We ran r2SCAN+rVV10 on rhombohedral ScBeCF [No. 166] (temperature: 300) and found that its lattice thermal conductivity κL in the c direction at 300 K from the phonon BTE with the r2SCAN functional is 4.15 W/mK. When orthorhombic BaZnBr4 [No. 52] (temperature: 300) is calculated with r2SCAN meta-GGA, the lattice thermal conductivity κL in the c direction at 300 K from the phonon BTE with the r2SCAN functional is 0.38 W/mK. When cubic SrThAs2 [No. 227] (temperature: 300, grain: 50) is calculated with r2SCAN+rVV10, the lattice thermal conductivity κL in the c direction at 300 K from the phonon BTE with the r2SCAN functional is 6.65 W/mK and the κL/κL,bulk for 50 nm grains at 300 K (r2SCAN+vdW) is 42 %. We ran r2SCAN meta-GGA on BeAlAsTe [R3m] (temperature: 300) and found that its lattice thermal conductivity κL in the c direction at 300 K from the phonon BTE with the r2SCAN functional is 45.46 W/mK.